Crystal, Space group, Theory, Optical reflectivity R at 450 nm [%], Optical reflectivity R at 550 nm [%], Optical reflectivity R at 633 nm [%], Optical reflectivity R at 650 nm [%]
Sc2MgAg3, P4/mmm, r²SCAN, 46, 52, 54, 55
Mg2Al3Ge, R-3m, r²SCAN, 80, 79, 79, 79